PBEsol at r2SCAN's lattice predicts that N on O's site next to a vacancy of O in hexagonal La2O3 [P-3m1] (charge -1, at a 4-fold site of O and a 6-fold site of O, Cs symmetry) has a ⟨d(N–La)⟩ over 4 La neighbors of the defect N of 2.344 Å.